First-principles data

Ni(pyz)2(NbOF5) under +0.5% strain by the DFT code (rVV10) => pore-limiting diameter 3.13 Å, E_bind(CO2) 64.1 kJ/mol, E_bind(C2H2) 64.4 kJ/mol, xenon binding strength 45.9 kJ/mol
tetragonal ThRhGe3 (I4mm, No. 107) by r2SCAN+rVV10 => formation energy -0.70 eV/atom
cubic double perovskite Sr2GaSbO6, element: O, temperature: 1200, vacancies: 2 by PET-MAD, by classical dynamics => Arrhenius barrier E_act for O diffusion at a vacancy fraction of 2% on O sites, by MD with a universal ML force field 0.62 eV
rhombohedral SrHgO2 (R-3m, No. 166) by r2SCAN+rVV10 => formation energy -1.88 eV/atom